SrCu3Ag2 (Imm2) / r2SCAN / V/N: 18 Å³ per atom
KPtO6I (P312), -0.75% biaxial strain in the (11-20) plane / LDA / E_strain: 0.473 meV/atom / average in-plane stress (tensile positive): -0.692 GPa